vacancy-ordered double perovskite cesium hexachloroplumbate(IV) (Fm-3m), (110) slab, 15.3 Å film; PBE; computed band gap 1.46 eV